Computed values

Compound  Space group  Case  Theory  Remark  Result
Ga2CS  R3m, rhombohedral  -  LDA  doubtful  calculated minimum direct band gap 1.269 eV
Cu5Pt  Cmmm, orthorhombic  +1% uniaxial strain parallel to [001]  PET-OMAD-S (machine-learned potential)  -  average volume per atom 12.0 A^3/atom
Ga3B2Sb5  R3m, rhombohedral  -  PET-OMAD-S (machine-learned potential)  -  average volume per atom 23.9 A^3/atom
PtTaS4  P2/m, monoclinic  -  r2SCAN+rVV10  doubtful: it includes the strain energy of another functional's geometry  ΔHf -0.75 eV atom⁻¹
2H delafossite AlCuO2  -  -  HSE06  -  calculated energy gap 3.34 eV
CuSrBaO3  Imm2, orthorhombic  -  PBE  -  mean density of states in a window of roughly ±0.2 eV centred on EF 0.118 states/eV per atom
Ga6P2As3Sb  Cm, monoclinic  -  PBEsol  -  calculated energy gap 0.15 eV
SnGeSi2P4  I-4, tetragonal  -  LDA  -  mean density of states in a window of roughly ±0.2 eV centred on EF 0.354 states/eV per atom
ZrS2  Fm-3m, cubic  -  PET-OMAD-S (machine-learned potential)  -  average volume per atom 19.6 A^3/atom
MnCrTl2Cl6  P4/mmm, tetragonal  -2% uniaxial strain parallel to [100]  PET-OMat-S (machine-learned potential)  -  average volume per atom 25.2 A^3/atom
VAu2AgO4  C2/c, monoclinic  -  r2SCAN  -  largest local magnetic moment (spin contribution) 0.000 μ_B
VSc4N5  R-3m, rhombohedral  strained +6.75% in shear between [11-20] and [0001]  PBEsol  -  ⟨dNN⟩ 2.119 Å; minimum first-shell distance around Sc 2.149 Å; longest Sc–neighbour distance in the first coordination sphere 2.281 Å